First-principles data

crystal, space group, functional, formation energy [eV atom⁻¹]
ZrSnB2, "P3m1, no. 156", DFT (r2SCAN), -0.65
Fr2TlBr5, "P4/mmm, no. 123", r2SCAN+rVV10, -1.33
Ca2La2Ni2O7, "C2/m, no. 12", r2SCAN+U, -2.78
defect chalcopyrite cadmium indium telluride, -, rev-vdW-DF2, -0.33